Computed values

Y3HfO (Pm-3m)
functional: LDA
enthalpy of formation: -1.25 eV/atom

Nb2Rh4ZnHg (Cmmm, orthorhombic)
functional: r2SCAN+SOC
remark: doubtful: it includes the strain energy of another functional's geometry
enthalpy of formation: -0.46 eV/atom

HgInAsSe (R3m, rhombohedral)
functional: PET-OMAD-S (machine-learned potential)
G_VRH: 19.87 GPa
Hill-averaged Young's modulus: 52.80 GPa
single-crystal elastic constant C11: 81.06 GPa
single-crystal elastic constant C12: 35.50 GPa
single-crystal elastic constant C13: 34.28 GPa
single-crystal elastic constant C33: 93.57 GPa

Rb2TaNbS6 (Imm2, orthorhombic)
functional: optB88-vdW
enthalpy of formation: -1.29 eV/atom

AgAuGa2Se4 (I-4, tetragonal)
functional: optB88-vdW
calculated energy gap: 0.00 eV

Gd3ScC (Pm-3m)
functional: HSE06
mean atomic volume: 26.3 Å³/atom

YTiN2 (R-3m)
functional: PBEsol
D(E) averaged from about 0.2 eV below to about 0.2 eV above EF: 0.311 states/eV per atom
average electron speed at the Fermi level: 6.061 10⁵ m/s
G_VRH: 158.8 GPa
Hill-averaged Young's modulus: 385.7 GPa
single-crystal elastic constant C11: 407.6 GPa
single-crystal elastic constant C12: 113.1 GPa

ZnGeN2 (R-3m)
functional: SevenNet-l3i5 (machine-learned potential)
softest optical mode frequency at q = 0 (negative if unstable): -81.44 1/cm

SnGe2 (Imm2, orthorhombic)
functional: PBEsol
D(E) averaged from about 0.2 eV below to about 0.2 eV above EF: 0.051 states/eV per atom

Ba2SrLu4O9 (R3, rhombohedral)
functional: mBEEF
enthalpy of formation: -3.50 eV/atom

spinel CdIn2O4 (Fd-3m), +2.4% biaxial strain in the (111) plane, other dimensions held
functional: PBEsol
remark: without LO-TO splitting
ω_max(Γ): 541 1/cm

AgF (P63/mmc, hexagonal), +2.4% (0001) biaxial strain, out-of-plane dimension fixed
functional: r2SCAN
⟨dNN⟩: 2.486 Å
shortest F–neighbor distance in the first coordination shell: 2.486 Å
longest center-to-vertex distance in the F coordination polyhedron: 2.486 Å

Sr2GeO4 (I4/mmm, tetragonal), +2% equibiaxial strain in (001)
functional: PBEsol
softest optical mode frequency at q = 0 (negative if unstable): 118.5 1/cm
mean electronic dielectric constant ε∞: 4.109
static refractive index n(0) averaged over directions: 2.027
birefringence (ne − no): -0.015

Hf3ScTi4P4 (I4mm, tetragonal)
functional: r2SCAN
D(E) averaged from about 0.4 eV below to about 0.4 eV above EF: 0.512 states/eV per atom
maximum zone-centre vibrational frequency of the computational cell: 400.3 1/cm
alloy formation enthalpy from the P4/nmm parent compounds ScTiP and HfTiP: -4.334 meV/atom

W3Cr (Fm-3m, cubic)
functional: r2SCAN
softest optical mode frequency at q = 0 (negative if unstable): 175.9 1/cm

In3Al2P4As (R3m), on the lattice of Ga3Al2P4As
functional: r2SCAN
calculated energy gap: 1.23 eV